{"compound": "hexagonal BN", "system": "complex formed by carbon at the nitrogen position and magnesium at the boron position, q = 0, C1, experimental lattice constants", "method": "RPBE", "mean distance from C to 2 B neighbours (for the defect's C) [Å]": 1.475}